At the r²SCAN+rVV10 level, the reaction Si-H* + MgCp2 → Si-C5H5* + MgH(C5H5) (ligand's swap with surface hydrogen) on Si(100)-(2×1), with one H on each dimer atom (1.18 nm² cell) shows a length of the new silicon–carbon bond in the reaction product of 1.93 angstrom.

At the r²SCAN+rVV10 level, F at an O vacancy near the interface of amorphous Al₂O₃ with SnO(001) (2.7 Å from interface 1 on the SnO side) (remark: one site in one model; its depth differs with its charge; not checked against measurements) shows a binding energy with respect to atomic F (positive = exothermic binding), q = 0 → 0 of 4.95 eV.

At the HSE06 ΔSCF on r²SCAN+rVV10 geometries level, a surface Hf atom (bonded to 6 O, and to N of the adsorbate; 1.5 Å below the adsorbate-free surface's top heavy atom; one of 2 alike) beside intact adsorbed Sn(NMe2)4 on hydroxylated monoclinic HfO₂(1̄11) surface (2.3 terminal OH/nm², 2.3 bridging OH/nm²) (adsorbed at a surface density of 0.76 × 10¹⁴ per cm²) (remark: its lab check passed, but had no case like this; its calibration, in a metal, may not carry over; at best metastable, as a reacted form is lower; less sure for a transition metal in a compound) shows a binding energy E_b of the hafnium 4f7/2 level with respect to the vacuum level of the surface without adsorbates (calibrated to one measured line) of 21.30 eV.

At the harmonic transition-state theory on r²SCAN+rVV10//rev-vdW-DF2 level, HCHO* dissociation into HCO* + H* on the Ru(0001) surface at an acac coverage of 2.5 nm⁻² (1.59 nm² cell, acac: acetylacetonate) (remark: the same calculation in rev-vdW-DF2 missed its lab check on clean surfaces' barriers; an adsorbed state may be short-lived) shows a log10(k_rev/s⁻¹) at 300 °C, per site at unit coverages of 4.8.

According to HSE, the B_Ga-V_Ga associate in GaAs (charge -2, spin 1/2, about Cs symmetry, nucleus: As with 4 Ga at 2.45 to 2.48 Å, 3.97 Å from the atom with the most spin, mean of 2 alike) has an eQV_zz/h at the ⁷⁵As nucleus of 9.71 MHz, a η_EFG of 0.60, a net spin within the atom's Voronoi cell of 0.042 electrons, an atomic s spin population ρ_s (PAW sphere) of 0.001 electrons and an atomic p spin population ρ_p (PAW sphere) of 0.024 electrons.

According to PBEsol on r²SCAN geometries, Pd diffusing by the vacancy mechanism in hexagonal MoP [P6̄m2, no. 187] (on the Mo sublattice, in a pair with one Mo vacancy) (remark: the same calculation in r2SCAN missed its lab check; a structure wasn't relaxed in its final electronic state; an upper bound) has a diffusion activation energy at constant vacancy concentration of 3.87 eV.

At the DFT-LDA level, the Ruddlesden-Popper phase Ca₅Ti₄O₁₃ (clamped (fixed-strain) response of stress-free Cmc2_1, a ≤ b on the ideal Ruddlesden-Popper axes, one domain, 0 K) (remark: the same calculation in r2SCAN+rVV10 missed its lab check; functionals disagree over twofold along one direction; the cell is polar, so this may be a frozen ferroelectric's response) shows a smallest principal value of the zero-frequency dielectric tensor of 38.1, a principal static dielectric constant ε_2 (ε_1 ≤ ε_2 ≤ ε_3) of 117 and a static dielectric constant κ along the highest-permittivity principal axis of 143.

According to ωB97M-V/SMD//B3LYP-D4, the second transition state (TS2) in the mechanism by which HF cleaves the Y–O bond of YF₂(H₂O)-OY(OH)₂(H₂O) (a cluster representing Y₂O₃) in water (3 further explicit waters, etchant at 1 mol/L, a path on which the metal first binds the new group; at this point: Y-O breaks) has a Wiberg bond index of the Y–O bond to the leaving group of 0.07, an IAO net charge q(Y) of the central atom of 1.58 e and a q_IAO(leaving O) of -0.85 e.

At the r²SCAN level, CdTe:As (F-43m, N_As = 2.3×10²⁰ cm⁻³, 1.56% of Te sites) (ordered array of neutral impurities with -43m local symmetry, at the pure host's r2SCAN+rVV10 lattice parameters) (remark: not checked against measurements) shows an interatomic distance from As averaged over its first nearest neighbors (1NN) of 2.582 angstrom, a displacement of the As atom from its ideal lattice site of 0.00 angstrom and an average first-nearest-neighbor (1NN) distance at the host site prior to substitution of 2.822 angstrom.

At the DD-PBE0 on HSE06 geometries level, the Be_Ga-Zr_Ga associate in β-Ga₂O₃ (charge +1, spin 1/2, on the Ga site with 4 O at a mean 1.84 Å and the Ga site with 6 O at a mean 2.00 Å, about C1 symmetry, nucleus: O with 1 Be at 1.60 Å and 2 Ga at 1.83 to 1.94 Å, 2.66 Å from the atom with the most spin) shows a ¹⁷O hyperfine coupling (A_xx + A_yy + A_zz)/3 of -3.23 MHz, a uniaxial hyperfine constant b of the oxygen-17 nucleus (A∥ = a + 2b) of -4.11 MHz, a quadrupolar coupling constant χ of oxygen-17 of 5.57 MHz and a net spin within the atom's Voronoi cell of 0.021 electrons.

According to HISS, the point defect Mo_Zn in ZnO (μ_tot(q = +4) = 0 μB, μ_tot(q = +3) = 1 μB) (remark: an unsure charge correction; such values missed their lab check) has a spectral width of the emission at T = 0 K (e⁻ capture, initial q = +4) of 0.50 eV.

At the DFT-LDA level, tetragonal (P42/nmc) HfO₂ co-doped with 6.25 at.% Al and 3.12 at.% W (cation basis) (zero pressure, one Hf₂₉Al₂WO₆₄ SQS) (remark: not checked against measurements; the tetragonal cell is distorted, and is tetragonal only on average) shows a pseudocubic lattice parameter, shortest axis of 4.990 angstrom, an intermediate pseudocubic lattice parameter of 5.007 angstrom and a longest pseudocubic axis of 5.142 angstrom.

At the PBEsol on rescaled r²SCAN geometries level, P trapped at a vacancy of Ti in tetragonal TiAl₃ [I4/mmm, no. 139] (P coordinated by 3 Ti and 9 Al, one Al displaced from its site onto the Ti sublattice, vacancy formation energy included, P from PH₃ with H₂ as by-product, removed Ti referenced to elemental Ti) (remark: not checked against measurements) shows a solution energy E_sol excluding zero-point energy of 1.46 eV and a ZPE-corrected solution energy (ZPE from r2SCAN) of 1.27 eV.

At the HSE06//r²SCAN+rVV10 level, initially bare monoclinic ZrO2(-111), after adsorbing 3.0 HCl per nm² (1.33 nm² cell) (remark: a rebuilt layer, which a real surface needn't reach) shows a shift of the vacuum level from the unmodified surface, relative to the potential deep in the slab of 0.36 eV.

At the HSE06 on r²SCAN geometries level, an In atom (bonded to 5 O; 3.55 Å from the defect) at an O vacancy (charge +2; the missing O was bonded to 1 In and 2 Zn; nearest metals Zn at 2.0 Å, Zn at 2.1 Å, In at 2.3 Å, Zn at 3.2 Å and In at 3.6 Å) in a-InZnO (In:Zn = 5:1) (remark: such values missed their lab check, which had only other elements; a learned potential made the glass) shows a ¹¹⁵In nuclear quadrupole coupling constant (C_Q) of -240 MHz.

According to r²SCAN+rVV10 with HSE06 band edges, the point defect C_Ga in tetragonal GaAlSb₂ [P4̄m2, no. 115] (atomically ordered alloy, growth limit most favourable to defect formation, carbon and gallium chemical potentials of 0 and -0.41 eV, respectively, measured from the elements) (remark: the defect may not keep this charge in a larger cell; not checked against measurements) has a defect formation energy ΔH_D,q (q = -2, E_F = E_V) of 6.99 eV.

According to r²SCAN ΔSCF on r²SCAN+rVV10 geometries, a Hf atom (in Cl4Hf; bonded to 4 Cl, and to 2 F of the surface) of reacted HfCl4 (turned into Cl4FHf (with F from the slab, on F and Ga)) on GaN(10-10), with one F on each top Ga and one H on each top N (adsorbed at a surface density of 1.01 × 10¹⁴ per cm²) (remark: its lab check passed, but had no case like this; its calibration, in a metal, may not carry over; other products may be lower; less sure for a transition metal in a compound) has a binding energy E_b of the hafnium 4f7/2 level with respect to the vacuum level of the surface without adsorbates (calibrated to one measured line) of 23.04 eV.

At the G0W0 from r²SCAN + r²SCAN relaxation energies level, Pb on Be's site in wurtzite BeO [P63mc] (remark: not converged with the cell's size; spin-orbit coupling matters here, and is left out; an unsure finite-size correction; the host's gap may be too narrow; not checked against measurements) shows a (-2/-4) thermodynamic transition level above the valence band edge of 9.69 eV.

At the PBEsol on HSE06 geometries level, the point defect Au_Si in 3C-SiC (3C polytype, charge +2, spin 1/2, about C3v symmetry, nucleus: Si with 4 C at 1.87 to 1.88 Å, 1.88 Å from the atom with the most spin, mean of 3 alike) (remark: the isotropic part lacks core polarization) shows a Si-29 contact hyperfine constant of 12.1 MHz and a silicon-29 dipolar hyperfine coupling constant (A∥ − A_iso)/2 of 0.14 MHz.

At the PBEsol on rescaled r²SCAN geometries level, the Mn-F pair (Mn on Cu's site and F on Cu's site) in cubic Cu [Fm3̄m, no. 225] (108-site cell, d = 4.59 Å (sites 4.37 Å apart), no host neighbours in common) (remark: the same calculation in r2SCAN missed its lab check on indium's pairs in Cu and Ag) shows an E_bind (> 0 attractive, < 0 repulsive) of 0.023 eV.

According to r²SCAN, cleavage through a sheet of Ir on Rh sites in the (111) plane of cubic Rh [Fm3̄m, no. 225] (Γ_Ir = 4.0 nm⁻² (1 per 4 primitive 2D cells), cell charge q = 0, cut between atomic planes spaced by 2.19 Å, post-cleavage state with Ir on the geometry-optimized surface) has a work function (of the face with Ir) of 5.25 eV.

At the r²SCAN+rVV10//rev-vdW-DF2 level, SiH₃N(CH₃)₂ adsorption on NiSi(111) terminated by both Ni and Si, bearing 1.9 preadsorbed ethylcyclopentadienyl ligands per nm² (supercell area of 1.54 nm²) (remark: the same calculation in rev-vdW-DF2 missed its lab check on clean surfaces; an adsorbed state may be short-lived; it may split as it lands; the clean surface's cell may differ in width) shows an adsorption energy difference from the bare surface (positive if weaker) of 0.50 eV.

At the ωB97X-D3(BJ) level, gaseous RhH(SiHCl2)(C2H4)2(acac) (acac: acetylacetonate) (remark: a species has a lower, rearranged form) shows a μ_tot of 5.21 D.

According to r²SCAN+rVV10, a C atom (bonded to H, 2 C and Hf; one of 10 alike) of intact adsorbed HfCp2Me2 on dried amorphous SiO2, with strained, exposed Si and 1.4 free OH per nm² (coverage 0.69 per nm²) (remark: one small patch, and a learned potential made the glass; the surface is metastable, as it has a lower form; partly dissociated, with a bond stretched by over 18%; at best metastable, as a reacted form is lower) has a length of the C–H bond of 1.08 angstrom, a d(C–C) of 1.42 angstrom, a length of the C–Hf bond of 2.44 angstrom and a height relative to the topmost heavy atom of the surface before adsorption of 3.1 angstrom.